At the r²SCAN+rVV10 level, a shorted capacitor of wurtzite Zn0.67Mg0.33O (0001) between Cu(111) electrodes (8 cation planes thick, ordered alloy with zigzag chains of the rarer cation, fcc Cu strained to fit the film, abrupt single-domain model) (remark: the same calculation in HSE06 missed its lab check; a band edge is near the Fermi level in r2SCAN+rVV10, so carriers may spill into the film) shows an electron barrier (interface that the polarization points away from) of 0.21 eV, an electron barrier (interface that the polarization points toward) of 0.51 eV, a hole barrier (interface that the polarization points away from) of 1.93 eV and a hole barrier (interface that the polarization points toward) of 1.62 eV.